Calculated properties

formula  space group  method  volume [Å³ per atom]
La4Ni2Zn2BC  I4/mmm  HSE06  22